formula, space group, system, functional, EA [eV]
rhombohedral Mg3Bi2 (magnesium bismuthide), R-3c, "(0001)-oriented surface, 11.5 Å thick layer", DFT (PBEsol), 4.58
trigonal BeMgTe3Zn(11-20), P3m1, 4.2 Å thick layer, r²SCAN+D3(BJ), 3.35
tetragonal RbCaCl3 (rubidium calcium chloride), P4/mbm, "(101)-oriented surface, 8.7 Å thick layer", HSE12, 1.84
Na2O3Ti, -, "(001) surface slab, approximately 8 Å thick", DFT (r2SCAN), 1.39
monoclinic Ba2O6SrW(010), C2/m, 6.0 Å thick layer, hybrid DFT (HSE06), 1.76
monoclinic ClCsHORb(010), Cm, 6.5 Å thick layer, r²SCAN+D4, 1.40
cubic F6KMnRb(110), F-43m, 5.9 Å thick layer, hybrid DFT (HSE06), 3.74
Ca2SnS4, Pbam, "(100) surface, 10.6 Å film", DFT (r2SCAN), 4.63
monoclinic GdO2(010), C2/m, 7.8 Å thick layer, hybrid DFT (HSE06), 1.04
rhombohedral AlGa2InO6(11-20), R-3, 5.2 Å thick layer, TM, 4.85
tetragonal LaVO4 (lanthanum vanadate), I4_1/a, "(001)-oriented surface, 11.9 Å thick layer", hybrid DFT (HSE06), 3.19
orthorhombic Lu2S2Te(010), Immm, 13.1 Å thick layer, DFT (r2SCAN), 3.41